First-principles data

C₇H₁₁NO₅ in P1̄, -2% [010] uniaxial strain / r2SCAN+D3(BJ) / lattice constant a: 6.647 Å / lattice constant b: 6.859 Å / lattice constant c: 9.802 Å / density: 1.536 g/cm³ / mean distance to the nearest neighbour: 1.093 Å / shortest distance from C to its first shell of neighbours: 1.079 Å
double perovskite Ba₂CaReO₆ in I4/m / r2SCAN / density of states within about 0.2 eV of the Fermi level: 0.499 states/eV per atom
ordered Sn₀.₅Ge₀.₅O in Pc / r2SCAN+rVV10 / shortest distance from Ge to its first shell of neighbours: 1.886 Å / longest distance from Ge to its first shell of neighbours: 1.937 Å
Pb2Cd3SeTe4 in Cm / v2-sregTM / mean electron mass: 0.61 m_e
C₄H₈Cl₂N₈Zn in P2₁/c, pressure: 1.5 GPa / r2SCAN+D3(BJ) / longest distance from Cl to its first shell of neighbours: 2.535 Å / change in volume: -8.165 %
Nb₃VTe₈ in P6̄m2 / r2SCAN+D3(BJ) / computed band gap: 0.00 eV
ordered K₀.₅Rb₂.₅AgBr₂ in C2/m, -2.25% uniaxial deformation along [100], cell otherwise fixed / r2SCAN (remark: doubtful) / hole mass (harmonic mean over directions): 1.516 m_e
YCuGeS3 in P21/m, on the lattice of YCuSnS3 / DD-PBE0+SOC / computed smallest direct gap: 2.040 eV